DFT results

S adsorbed on clean Ni(100), coverage 8.3 nm⁻² (0.96 nm² cell) was studied in r²SCAN+rVV10 (remark: this method missed its lab check on level shifts), where its work function equals 5.32 eV and its change in work function from the unmodified surface equals 0.27 eV.